Mg4InGaAs2N8 (#6) (in the unit cell of Mg4InGaSb2N8) was studied in DD-RSH-CAM, where its calculated band gap E_g equals 3.2 eV.

Within r²SCAN, InGa2AlSb4 (Amm2) (-1% biaxial strain in the (100) plane) is found to have a calculated band gap E_g of 0.5 eV.

TiCo2Al2 (I4/mmm) (at 2 GPa) was studied in MACE-MPA-0 (machine-learned potential) (remark: doubtful: it relaxed to a cell whose proportions differ from the given one's by over 8%; without LO-TO splitting), where its highest phonon wavenumber at q = 0 (without LO–TO splitting) equals 327 cm^-1.

Within HSE06, NbPt3 (#123) is found to have a lowest zone-center optical phonon frequency (negative if imaginary) of 80.85 cm^-1.

Ni2Te (#63) (under biaxial strain of +1.5% in the (010) plane, other dimensions fixed) was studied in HSE12, where its DOS within ~0.2 eV of E_F equals 0.380 states/eV per atom.

Zr2S (#164) was studied in GFN1-xTB (tight binding), where its DOS within ~0.2 eV of E_F equals 3.746 states/eV per atom and its Fermi-surface average of v_F equals 0.633 10⁵ m/s.

Within HSE06, Ca2Pd3Ga (R-3m) is found to have an elastic stiffness c33 of 170.2 GPa, an elastic stiffness c44 of 22.21 GPa, a Poisson's ratio (Hill) of 0.322, a longitudinal acoustic velocity (polycrystalline average) of 4.439 km s⁻¹, a v_t (polycrystal) of 2.277 km s⁻¹ and a θ_D from the mean sound velocity of 284.3 K.

ScZrZn2 (#123) was studied in r²SCAN, where its DOS within ~0.2 eV of E_F equals 0.798 states/eV per atom, its Fermi-surface average of v_F equals 2.717 10⁵ m/s, its polarization-averaged intraband plasma energy equals 3.547 eV, its unscreened plasma energy in the basal plane equals 3.792 eV, its intraband plasma energy for polarisation parallel to the c axis equals 2.997 eV and its direction-averaged ρλ equals 14.22 10⁻¹⁶ Ω m².